Calculations on the point defect V_I^{×} (next to 1 Zr) in CuZrI6 [C2] (32-atom supercell, elemental reference states) with r2SCAN+rVV10 (remark: doubtful: it includes the strain energy of another functional's geometry) yield a formation enthalpy of 1.0 eV.

Calculations on a neutral O vacancy (site 6 of 6) in Lu4Zr3O12 [P-1] (38-atom cell, from the pure elements) with r2SCAN+D3(BJ)-ATM (remark: doubtful: it includes the strain energy of another functional's geometry) yield a formation enthalpy of 7.0 eV.

Calculations on the point defect V_Cd^{×} (site 4 of 5) in Cd5ZnS4Se2 [Cm] (24-atom supercell, elemental reference states) with PBEsol (remark: doubtful) yield a formation enthalpy of 3.7 eV.

Calculations on the point defect V_Cu^{×} in Ba2PtCuSb2 [P-6m2] (24-atom supercell, elemental reference states) with r2SCAN yield a formation enthalpy of 0.6 eV.

Calculations on the point defect V_As^{×} (4-fold site) in Y2Ni4CuAs3 [P-4m2] (30-atom supercell, elemental reference states) with MS1 (remark: doubtful: it includes the strain energy of another functional's geometry) yield a formation enthalpy of 3.7 eV.

Calculations on the point defect V_Sn^{×} in U2Ir2Sn [P4/mbm] (30-atom supercell, elemental reference states) with MACE-MPA-0 (machine-learned potential) yield a formation enthalpy of 2.0 eV.

Calculations on a neutral Al vacancy (4-fold site) in Y2Pt4Al3Ge [P-4m2] (30-atom cell, from the pure elements) with PBEsol yield a formation enthalpy of 2.0 eV.

Calculations on a neutral Bi-on-Eu antisite in EuBi2O4Cl [P4/mmm] (32-atom cell, from the pure elements) with HSE06 (remark: doubtful: it includes the strain energy of another functional's geometry) yield a formation enthalpy of 5.5 eV.

Calculations on the point defect V_Nb^{×} in Nb2FePtSn2 [I-42d] (24-atom supercell, elemental reference states) with MS1 (remark: doubtful: it includes the strain energy of another functional's geometry) yield a formation enthalpy of 2.5 eV.

With r2SCAN, we obtain for the point defect C_i^{×} in Ta3As [P1] (32-atom host supercell, As-rich regime) a formation enthalpy of 0.7 eV.

Calculations on the point defect V_Ca^{×} in CaCr2HfO6 [R3] (40-atom supercell, elemental reference states) with HSE06 (remark: doubtful: it includes the strain energy of another functional's geometry) yield a formation enthalpy of 9.0 eV.

With PET-MAD-S 1.6 (machine-learned potential), we obtain for a neutral W vacancy (site 1 of 2) in W2TiMoTe8 [Pmm2] (24-atom cell, from the pure elements) (remark: doubtful: it includes the strain energy of another functional's geometry) a formation enthalpy of 2.2 eV.